Calculated properties

Formula & Case & Method & Remark & log10 of the rate constant from the adsorbed state in s⁻¹ at 250 °C \\
\hline
OH-terminated amorphous HfO2 (6.7 OH nm⁻²) & reaction Hf(OiPr)4 → Hf(OiPr)3* + OiPr* (Hf(OiPr)4 = tetraisopropoxohafnium), 2.39 nm² surface unit cell, gas-phase pressure of 10 Pa & transition-state theory on ωB97M-V//r²SCAN+rVV10 & r2SCAN+rVV10 missed its lab check on sticking probabilities; one patch of a glass that a learned potential made; other bonds change too; the saddle may be that of another motion; with estimated vibrations & -2.4 \\
hydroxylated SiO2(101) in the α-cristobalite phase with 4.9 single (Q³) silanol sites per nm² & reaction Ru(tmm)(CO)3 → Ru(tmm)(CO)2* + CO (Ru(tmm)(CO)3 = tricarbonyl(trimethylenemethane)ruthenium) at a full inhibitor layer of (dimethylamino)trimethylsilane (bound by SiMe3(NMe2) + H* → SiC3H9* + C2H7N; 2.5 per nm²), less one molecule per cell,, 1.63 nm² surface unit cell, gas-phase pressure of 10 Pa & transition-state theory on ωB97M-V//r²SCAN+rVV10 & not checked against measurements; with estimated vibrations & -3.2 \\
clean (110) facet of W & reaction Mo(NMe2)4 → Mo(NMe2)3* + NMe2* (Mo(NMe2)4 = tetrakis(dimethylamido)molybdenum) at a full inhibitor layer of aniline (bound by aniline → C6H6N* + ½ H2; 2.7 per nm²), 1.48 nm² surface unit cell, gas-phase pressure of 10 Pa & transition-state theory on optB88-vdW//r²SCAN+rVV10 & not checked against measurements; from a constrained structure, not a true saddle; its electronic state is in doubt; with estimated vibrations & -31.3 \\
clean (0001) facet of Ru & reaction Hf(NMe2)4 → Hf(NMe2)3* + NMe2* (Hf(NMe2)4 = tetrakis(dimethylamido)hafnium) at a full inhibitor layer of diethyl disulfide (bound by Et2S2 → 2 C2H5S*; 2.5 per nm²), 1.57 nm² surface unit cell, gas-phase pressure of 10 Pa & transition-state theory on optB88-vdW//r²SCAN+rVV10 & not checked against measurements; the inhibitors move aside, over an unknown barrier; with estimated vibrations & -13.9 \\
TiN (100), bare & reaction [C5H7N2]* + Ru(tmm)(CO)3 → [C5H7N2]Ru(tmm)(CO)2* + CO (Ru(tmm)(CO)3 = tricarbonyl(trimethylenemethane)ruthenium) at a full inhibitor layer of 1,3-dimethylimidazol-2-ylidene (bound by IMe → C5H7N2* + ½ H2; 3.4 per nm²), less one molecule per cell,, 1.78 nm² surface unit cell, gas-phase pressure of 10 Pa & transition-state theory on rev-vdW-DF2//r²SCAN+rVV10 & not checked against measurements; from a constrained structure, not a true saddle; with estimated vibrations & -23.7 \\